r2SCAN+rVV10 gives Hf3VP4 (P3m1) (on the lattice of Hf3TiP4) a net moment of 0.20 μB per atom.